DFT results

MgCd2SSe2 (Cm, no. 8), Br_Se (site 4 of 4), 1 in every 12 substituted; r²SCAN (remark: doubtful); substitutional energy 1.11 eV
chalcopyrite ZnSiP2 (I-42d), Pt substituting for Si, 1 in 10; r²SCAN; substitutional energy 1.65 eV
Nb6IrSn (Pm-3, no. 200), Pb_Sn, 1 in every 4 substituted; LAK (remark: doubtful: it includes the strain energy of another functional's geometry); substitutional energy 1.35 eV
α-NiMoO4 (C2/m), Co substituting for Mo (site 2 of 2), 1 in 4; GGA-PBEsol; substitutional energy 6.18 eV
Al8Ge (I4/mmm, no. 139), Zn_Al (next to 11 Al and 1 Ge), 1 in every 24 substituted; HSE (remark: doubtful: it includes the strain energy of another functional's geometry); substitutional energy 0.15 eV
chalcopyrite copper gallium disulfide (I-42d, no. 122), C_S, 1 in every 16 substituted; LDA (remark: doubtful: it includes the strain energy of another functional's geometry); substitutional energy 4.34 eV
InGaSe2 (P3m1), Br substituting for Se (site 4 of 4), 1 in 16; MACE-MPA-0+D3(BJ) (machine-learned potential); substitutional energy -0.33 eV
Cu2ZnGeTe4 (I-42m, no. 121), Co_Ge, 1 in every 4 substituted; SOGGA (remark: doubtful); substitutional energy 0.83 eV
silver sulfide iodide (Ag3SI) (R3, no. 146), Br_I, 1 in every 9 substituted; PET-OMat-S (machine-learned potential); substitutional energy -0.33 eV
ZrMoSe3Te (P3m1, no. 156), As_Se (site 2 of 3), 1 in every 12 substituted; HSE (remark: doubtful: it includes the strain energy of another functional's geometry); substitutional energy 1.40 eV
magnesium hexafluorostannate (MgSnF6) (R-3, no. 148), Sb_Sn, 1 in every 4 substituted; r²SCAN; substitutional energy 2.53 eV
InGa3Al4N8 (P3m1, no. 156), Ge_Al (site 4 of 4), 1 in every 12 substituted; GGA-PBEsol; substitutional energy 3.40 eV